First-principles data

isolated Bi adatom at the B-type step (triangular microfacet) on Rh(111) / transition-state theory on r2SCAN+rVV10 with PBEsol's prefactor (remark: this method missed its lab check on barriers; the slab's magnetism may be an artefact) / single-path hop rate of a step-attached adatom along the step foot at 25 °C: 390 s⁻¹ / single-path hop rate of a step-attached adatom along the step foot at 100 °C: 32000 s⁻¹ / single-path hop rate of a step-attached adatom along the step foot at 250 °C: 4.7e+06 s⁻¹ / single-path hop rate of a step-attached adatom along the step foot at 400 °C: 7.6e+07 s⁻¹
single Ru atom adsorbed at a close-packed step of Ag(100) / transition-state theory on PBEsol with r2SCAN+rVV10's prefactor (remark: the same calculation in r2SCAN+rVV10 missed its lab check on barriers; the adatom is metastable, as it's lower once it enters or rearranges the surface) / single-path hop rate of a step-attached adatom along the step foot at 25 °C: 1500 s⁻¹ / single-path hop rate of a step-attached adatom along the step foot at 100 °C: 110000 s⁻¹ / single-path hop rate of a step-attached adatom along the step foot at 250 °C: 1.6e+07 s⁻¹ / single-path hop rate of a step-attached adatom along the step foot at 400 °C: 2.5e+08 s⁻¹
a single Ta adatom at a close-packed step of Ir(100) / transition-state theory on RPBE with r2SCAN+rVV10's prefactor (remark: the same calculation in r2SCAN+rVV10 missed its lab check on barriers) / single-path hop rate of a step-attached adatom along the step foot at 25 °C: 0.00012 s⁻¹ / single-path hop rate of a step-attached adatom along the step foot at 100 °C: 0.24 s⁻¹ / single-path hop rate of a step-attached adatom along the step foot at 250 °C: 1400 s⁻¹ / single-path hop rate of a step-attached adatom along the step foot at 400 °C: 170000 s⁻¹
single Hf atom adsorbed at a close-packed step of W(110) / transition-state theory on r2SCAN+rVV10 (remark: this method missed its lab check on barriers; the slab's magnetism may be an artefact) / single-path hop rate of a step-attached adatom along the step foot at 25 °C: 22 s⁻¹ / single-path hop rate of a step-attached adatom along the step foot at 100 °C: 3400 s⁻¹ / single-path hop rate of a step-attached adatom along the step foot at 250 °C: 1.1e+06 s⁻¹ / single-path hop rate of a step-attached adatom along the step foot at 400 °C: 2.7e+07 s⁻¹